Computed values

compound & symmetry & method & result \\
\hline
intermetallic Fe$_9$Ga & No. 166 & r2SCAN & G 54 GPa; Young's modulus (Y) 147 GPa \\
SbS(0001) surface & No. 164 & r2SCAN+rVV10 & surface energy 0.15 J/m2 \\